{"compound": "Al2GaN4Sc", "space_group": "Cm, No. 8", "system": "biaxial ε_∥ = +0.8%, (010) plane", "method": "PW91", "theoretical direct gap E_g,dir [eV]": 3.150}
{"compound": "KYCdN2", "space_group": "P-4m2", "method": "AM05", "remark": "doubtful: the gap is so narrow that the bands may be inverted", "hole effective mass (harmonic mean over directions) [m_0]": 1.697}